Calculated properties

silanol-terminated SiO2 (α-cristobalite, (101) face) with 4.9 single ≡Si–OH sites per nm², Mn atom (in HMnO; bonded to O, and to 2 O of the surface) of the adsorbed product of the step O-Mn(EtCp)* + H2O → O-Mn(OH)* + EtCpH (earlier: Mn(EtCp)2 binds at O-H and loses EtCp as EtCpH), coverage 0.61 per nm²; PBEsol ΔSCF on r2SCAN+rVV10 geometries (remark: its lab check passed, but had no case like this; its calibration, in a metal, may not carry over; the product may have lower forms; less sure, as electrons probably drifted into a level that the hole pulls down; about the mean of a spin-split line; less sure for a transition metal in a compound); core-level Mn 2p3/2 binding energy (from the vacuum level of the adsorbate-free surface, calibrated to one measured line) 647.61 eV